[G0W0@ωB97X-D3(BJ)//ωB97X-D3(BJ)] gaseous Y(vinyl)Cl2, name: dichloro(vinyl)yttrium (remark: not checked against measurements): binding energy of occupied level 1, counted from the highest, with levels of like energy grouped = 10.1 eV, binding energy of occupied level 2, counted from the highest, with levels of like energy grouped = 11.1 eV, binding energy of occupied level 3, counted from the highest, with levels of like energy grouped = 11.4 eV, binding energy of occupied level 4, counted from the highest, with levels of like energy grouped = 11.6 eV, binding energy of occupied level 5, counted from the highest, with levels of like energy grouped = 12.0 eV, binding energy of occupied level 6, counted from the highest, with levels of like energy grouped = 12.4 eV
[r²SCAN+rVV10] vacuum-separated ZrO2 (100) slab containing 6 cation planes and constructed from the non-centrosymmetric orthorhombic structure (space group Pca2_1), polar along c, each face carrying 1 × 2 Cl in place of 1 O per 26 Å² (remark: not checked against measurements; the bare film is only metastable): substitution energy per O replaced with 2 Cl, relative to the clean slab, with HCl as reactant and H2O as by-product (negative if exothermic) = -1.185 eV, ionisation potential shift relative to the clean slab (measured from the bulk valence band maximum, averaged over the two faces) = 0.76 eV
[RPBE] theta-TaN in P-6m2, Mo(Ta)-v(Ta) associate, in the lowest-energy configuration along its migration path (remark: a rival form or path lies close; not checked against measurements): trace of the relaxation volume tensor = -5.5 Å^3
[optB88-vdW//rev-vdW-DF2] Ti(N(CH3)2)3Cp adsorbed on Si-terminated C54-TiSi2(111) precovered with 13.2 H per nm², supercell area of 1.82 nm² (remark: the same calculation in rev-vdW-DF2 missed its lab check on clean surfaces; the search may have missed a lower arrangement of the layer; may include a further rebuilding of the surface; it binds differently on the clean surface): adsorption energy difference from the bare surface (positive if weaker) = 0.44 eV
[PBE0-D3(BJ)//ωB97X-D3(BJ)] product complex of the gas-phase ligand exchange Ti(CH3)2Cp2 + Zn(C2H5)2 → Ti(C2H5)(CH3)Cp2 + Zn(C2H5)(CH3), S = 0 (remark: not checked against measurements): ΔH_298 with respect to the isolated reactants = -31.0 kJ mol⁻¹
[DD-RSH-CAM] ordered Mg0.75Cd0.25Te in P-43m, Ti(Cd), ordered alloy (remark: this method missed its lab check): most positive stable charge = 1 e, lowest stable charge state = 0.00 e
[HSE06 on r²SCAN geometries] low-density amorphous InGaZnO4 (5.53 g/cm³), Ga atom (bonded to 4 O; 3.83 Å from the defect) at an O vacancy holding one H (charge -1; as H on metal; the missing O was bonded to 1 Ga and 2 Zn; nearest metals Zn at 1.2 Å, Zn at 1.8 Å, Ga at 1.9 Å, Zn at 3.3 Å and Ga at 3.8 Å) (remark: such values missed their lab check; a learned potential made the glass; it may ionize in a larger cell; metals trap two of the electrons, and in HSE06 such forms are almost never as stable as charge +1): C_Q(⁷¹Ga) = -11.0 MHz
[transition-state theory with Eckart tunneling on ωB97M-V//ωB97X-D3(BJ)] gas-phase conversion of Si(NH2)3(OCH3) to Si(NH2)4 via protonolysis by NH3 with release of CH3OH (remark: this method missed its lab check on rates): log10 per-collision reaction probability (HPL, 100 °C) = -21.4, log10 per-collision reaction probability (HPL, 200 °C) = -18.0, log10 per-collision reaction probability (HPL, 300 °C) = -15.8, log10 per-collision reaction probability (HPL, 400 °C) = -14.2
[r2SCAN] MoP in P-6m2, WC-type structure, in tension along [0001], other stresses relaxed (remark: past the first instability in r2SCAN): lowest vibrational frequency of a small supercell strained 17.5% in tension (rigid translations removed, imaginary shown as negative) = -2.63 THz, lowest vibrational frequency of a small supercell strained 20% in tension (rigid translations removed, imaginary shown as negative) = -3.54 THz, lowest vibrational frequency of a small supercell strained 32.5% in tension (rigid translations removed, imaginary shown as negative) = -6.91 THz
[r²SCAN+rVV10] wurtzite ZnO (0001) slab model (space group P63mc, 7 cation layers, no substrate), 2×2 supercell, 2 × (OH⁻ on the +P face, H⁺ on the −P face), 1 Be_Zn per 36 Å² cell in the outermost −P cation layer (remark: this method missed its lab check): segregation energy of Be from the film's middle, negative if favorable = -0.350 eV per Be
[r2SCAN] zircon-type ZrSiO4, Al(Si)-H(i) associate, charge 0, C1 symmetry, local vibrational mode: the 3rd highest of 4, a bend or wag of H across its bond to O, in a phonon gap (remark: its lab check passed, but had no case like this): vibrational frequency in the harmonic approximation = 776 1/cm, ¹⁸O-labelled mode wavenumber in the harmonic approximation (label replacing one ¹⁶O at 0.98 Å from the H of the defect) = 772 1/cm
[optB88-vdW//rev-vdW-DF2] atomic H adsorbed on Ir(111) precovered with 5.0 CH3C per nm², 1.61 nm² cell (remark: the same calculation in rev-vdW-DF2 missed its lab check on clean surfaces; the clean surface's cell may differ in width): adsorption energy difference from the bare surface (positive if weaker) = 0.05 eV